{"formula": "In2BP3", "sg": "I-4m2, no. 119", "case": "ε_biax = -0.5% in the (001) plane", "xc": "PET-MAD-S 1.6 (machine-learned potential)", "energy relative to the unstrained cell [meV/atom]": 0.413, "mean in-plane stress, positive in tension [GPa]": -0.655}
{"formula": "BiSAt", "sg": "P21/m, no. 11", "case": "+3% [100] uniaxial strain", "xc": "PET-MAD-S 1.6+D3(BJ) (machine-learned potential)", "energy relative to the unstrained cell [meV/atom]": 1.008, "uniaxial stress, positive in tension [GPa]": 0.298}
{"formula": "TaMo4", "sg": "I4/m, no. 87", "case": "under biaxial strain of +3.6% in the (001) plane, other dimensions fixed", "xc": "CHGNet 0.3.0 (machine-learned potential)", "energy relative to the unstrained cell [meV/atom]": 59.03, "mean in-plane stress, positive in tension [GPa]": 14.12}
{"formula": "Cu2InGaS4", "sg": "I-4, no. 82", "case": "applied [001]–[110] shear of +5.4%", "xc": "GAM", "energy relative to the unstrained cell [meV/atom]": 8.110, "shear stress [GPa]": 2.235}
{"formula": "alpha-zirconium", "case": "applied [11-20]–[0001] shear of +3%", "xc": "PET-MAD-S 1.6 (machine-learned potential)", "energy relative to the unstrained cell [meV/atom]": 1.673, "shear stress [GPa]": 0.712}
{"formula": "gamma-InSe", "sg": "R3m", "case": "-1% biaxial strain in the (0001) plane", "xc": "BEEF-vdW", "energy relative to the unstrained cell [meV/atom]": 1.412, "mean in-plane stress, positive in tension [GPa]": -0.683}
{"formula": "B3 beryllium sulfide", "case": "ε_biax = -0.75% in the (110) plane", "xc": "DFT (PBEsol)", "energy relative to the unstrained cell [meV/atom]": 1.281, "mean in-plane stress, positive in tension [GPa]": -1.687}
{"formula": "CaIn2PbBr6", "sg": "R3", "case": "+3% uniaxial strain along [0001], other dimensions held", "xc": "DFT (r2SCAN)", "energy relative to the unstrained cell [meV/atom]": 1.781, "uniaxial stress, positive in tension [GPa]": 0.508}